Calculated properties

Crystal, Space group, Functional, Volume [Å³/atom]
TaH₂, #225, LDA, 7.4
NiPd3Si4, I4mm, SevenNet-0 (machine-learned potential), 13.7